DFT results

## 4H-SiC (space group P63mc), Sc on Si's site next to vanadium (V, which isn't a vacancy) on Si's site, 4H polytype, charge -1, spin 1/2, on the quasi-cubic site of Si and the quasi-cubic site of Si, about C1 symmetry, nucleus: V with 4 C at 1.88 to 2.00 Å, part of the defect and with the most spin
r²SCAN on HSE06 geometries results
remark: transition-metal guests' couplings missed their lab check; the orbital term is left out, and may be large
⁵¹V isotropic HFCC: -15.0 MHz
A_dip(⁵¹V) (A∥ = A_iso + 2A_dip): -79.0 MHz